BEEF-vdW on rev-vdW-DF2 geometries gives an ordered monolayer of the amine C4H11N (R-NH2 → RNH2*, R = butyl) on bare Ru(0001) surface (Γ = 4.54 molecules nm⁻², 2/cell) (remark: this kind of calculation missed its lab check; such changes were mostly too negative) a change in work function on coating of -2.82 eV.
r2SCAN+rVV10 on rev-vdW-DF2 geometries gives an ordered monolayer of the thiol C12H26S (R-SH → RS* + H*, R = dodecyl, H* on a surface anion) on bare monoclinic HfO2(001) (3.79 molecules per nm², 1 per cell) (remark: this kind of calculation missed its lab check; such changes were mostly too negative) a change in work function on coating (the step in the vacuum level, with no band bending) of -1.19 eV.
BEEF-vdW on rev-vdW-DF2 geometries gives an ordered monolayer of the alcohol C12H26O (R-OH → RO* + H*, R = dodecyl, H* on a surface anion) on clean TiO₂ anatase (101) (Γ = 3.45 molecules nm⁻², 2/cell) (remark: this kind of calculation missed its lab check; such changes were mostly too negative; protons moved, so the layer isn't quite the equation's product) a change in work function on coating (the step in the vacuum level, with no band bending) of -1.77 eV.
rev-vdW-DF2 gives an ordered monolayer of the thiol C6H6S (R-SH → RS* + ½ H2, R = phenyl) on bare Cu(111) surface (Γ = 5.21 molecules nm⁻², 2/cell) (remark: this kind of calculation missed its lab check; without the metal adatoms that real thiolates bind; such changes were mostly too negative) a change in work function on coating of -1.58 eV.
r2SCAN+rVV10 on rev-vdW-DF2 geometries predicts that an ordered monolayer of the silanetriol C10H7F17O3Si (O-H* + R-Si(OH)3 → O-Si(OH)2R* + H2O, R = 1H,1H,2H,2H-perfluorodecyl) on hydroxylated α-Al₂O₃(0001) (15.3 bridging OH/nm²) (Γ = 3.41 molecules nm⁻², 2/cell) (remark: this kind of calculation missed its lab check; such changes were mostly too negative; the silanes aren't cross-linked) has a change in work function on coating (the step in the vacuum level, with no band bending) of 1.77 eV.
BEEF-vdW on rev-vdW-DF2 geometries gives an ordered monolayer of the phosphonic acid C12H11O3P (R-PO(OH)2 → RPO3H* + ½ H2, R = biphenyl-4-yl) on bare Mo(110) surface (Γ = 3.58 molecules nm⁻², 1/cell) (remark: this kind of calculation missed its lab check; such changes were mostly too negative) a change in work function on coating of -1.74 eV.
rev-vdW-DF2 predicts that an ordered monolayer of the thiol C6H6S (R-SH → RS* + H*, R = phenyl, H* on a surface anion) on (1̄11) face of bare monoclinic ZrO₂ (Γ = 2.25 molecules nm⁻², 1/cell) (remark: this kind of calculation missed its lab check; such changes were mostly too negative) has a change in work function on coating (the step in the vacuum level, with no band bending) of -0.51 eV.
optB88-vdW on rev-vdW-DF2 geometries predicts that an ordered monolayer of the alkyne C8H6 (Si-H* + R-C≡CH → Si-CH=CHR*, R = phenyl) on Si(111):H (1 H per topmost Si) (Γ = 3.13 molecules nm⁻², 2/cell) (remark: this kind of calculation missed its lab check; such changes were mostly too negative) has a change in work function on coating (the step in the vacuum level, with no band bending) of -0.81 eV.
BEEF-vdW on rev-vdW-DF2 geometries predicts that an ordered monolayer of the thiol C7H8S (R-SH → RS* + ½ H2, R = benzyl) on bare W(110) surface (Γ = 4.72 molecules nm⁻², 2/cell) (remark: this kind of calculation missed its lab check; such changes were mostly too negative) has a change in work function on coating of -1.49 eV.
optB88-vdW on rev-vdW-DF2 geometries gives an ordered monolayer of the thiol C12H26S (R-SH → RS* + H*, R = dodecyl, H* on a surface anion) on bare rutile SnO2(110) (Γ = 2.33 molecules nm⁻², 1/cell) (remark: this kind of calculation missed its lab check; sensitive to the slab's thickness; such changes were mostly too negative) a change in work function on coating (the step in the vacuum level, with no band bending) of -1.16 eV.
BEEF-vdW on rev-vdW-DF2 geometries gives an ordered monolayer of the thiol C6H6S (R-SH → RS* + ½ H2, R = phenyl) on bare Ta(110) surface (Γ = 3.72 molecules nm⁻², 2/cell) (remark: this kind of calculation missed its lab check; such changes were mostly too negative; a packing with broken molecules is lower, so the layer may not last) a change in work function on coating of -1.77 eV.
r2SCAN+rVV10 on rev-vdW-DF2 geometries gives an ordered monolayer of the carboxylic acid C12H22O2 (R-COOH → RCOO* + H*, R = undec-10-enyl, H* on a surface anion) on pristine (111) face of Cu₂O (Γ = 4.84 molecules nm⁻², 3/cell) (remark: this kind of calculation missed its lab check; such changes were mostly too negative; a non-stoichiometric surface may be more stable; not every molecule is bonded to the surface; protons moved, so the layer isn't quite the equation's product; includes a rearrangement of the surface) a change in work function on coating (the step in the vacuum level, with no band bending) of -0.77 eV.
optB88-vdW on rev-vdW-DF2 geometries predicts that an ordered monolayer of the thiol C4H10S (R-SH → RS* + ½ H2, R = butyl) on bare Au(111) surface (Γ = 5.49 molecules nm⁻², 2/cell) (remark: this kind of calculation missed its lab check; without the metal adatoms that real thiolates bind; such changes were mostly too negative; noisy by about 0.05 eV; without the herringbone reconstruction) has a change in work function on coating of -1.06 eV.
rev-vdW-DF2 predicts that an ordered monolayer of the carboxylic acid C13H10O2 (R-COOH → RCOO* + ½ H2, R = biphenyl-4-yl) on bare TiN(100) (3.2 molecules per nm², 2 per cell) (remark: this kind of calculation missed its lab check; such changes were mostly too negative) has a change in work function on coating of 0.11 eV.
optB88-vdW on rev-vdW-DF2 geometries predicts that an ordered monolayer of the thiol C11H24S (R-SH → RS* + H*, R = undecyl, H* on a surface anion) on (001) face of bare monoclinic WO₃ (Γ = 1.84 molecules nm⁻², 1/cell) (remark: this kind of calculation missed its lab check; such changes were mostly too negative; protons moved, so the layer isn't quite the equation's product) has a change in work function on coating (the step in the vacuum level, with no band bending) of -1.16 eV.